Calculated properties

DFT-r2SCAN gives the (100) surface of rutile TiO2 [P42/mnm] an adsorption energy of whole CH4 in r2SCAN of -0.08 eV.
an optimally tuned hybrid (PBE-based) gives ZnKP [P6₃/mmc] a tuned share of exact exchange at short range of 23.8 % and a spread of the Wannier function that it's tuned on of 3.56 Å².
r2SCAN+rVV10 gives KIn2Ga2 [I4/mmm] a bulk modulus of 41 GPa.
DFT-r2SCAN predicts that AgMgLa [P-62m] has a density of 5.71 g/cm³, an energy above competing phases of -18 meV/atom, a cohesive energy of 3.11 eV/atom and a states at Fermi level of 1.04 per eV per atom.
DFT-HSE06 gives ZnCu₂SiTe₃S [Cm] a computed band gap of 1.11 eV.
r2SCAN+U predicts that NbTi₈AlCa₁₀Si₁₀O₅₀ [P-1] has a density of 3.58 g/cm³ and an energy above competing phases of 2 meV/atom.
r2SCAN+rVV10 gives the Sn₄SbTe₃(105) surface [I4/mmm] a work function of 4.40 eV.
DFT-r2SCAN predicts that the Al₃RuHf₂(10-10) surface [P6₃/mmc] has a surface energy of 1.83 J/m².
DFT-r2SCAN predicts that BiIn₂P [I-42d] has a net moment of 0.00 μB per atom.
DFT-r2SCAN predicts that the (012) surface of PrTaO4 [P21/c] has a surface energy of 0.99 J/m².
PBEsol, at 300 K with vibrations gives Hf2SnC MAX phase [P63/mmc] a volume at 300 K with vibrations by PBEsol of 17.09 Å³ per atom.
Experiment gives Eu (Im-3m) an ordered moment of 5.9 μB (for Eu, average atomic moment, neutron diffraction). DFT-r2SCAN predicts that Eu [Cmme] has a largest atomic moment of 7.28 μB, a magnetisation of 0.00 T, a size of the spin polarisation at Fermi level of 0.00 % and a lead of parallel spins over the best other order of -56 meV per magnetic atom.
r2SCAN+rVV10 gives La₅BaTe₈ [I-4] an elongation of the equilibrium shape of 1.01, a flatness of the equilibrium shape of 1, a mean surface energy of the equilibrium shape of 0.65 J/m², a formation energy of a 5 nm particle of -1.744 eV per atom, a sphericity of the equilibrium shape of 0.97 and a share of the equilibrium shape on {001} of 4.9 %.
r2SCAN+rVV10 gives the Cd₂Mg₂Te₃Se(114) surface [P-4m2] a surface energy of 0.43 J/m².
DFT-r2SCAN predicts that the NbO₅As(001) surface [P4/n] has a surface energy of 0.40 J/m².
DFT-r2SCAN predicts that RuSn₃Zr₁₂O₃₂ [R3m] has a density of 6.40 g/cm³, an energy above competing phases of 69 meV/atom and a cohesive energy of 6.81 eV/atom.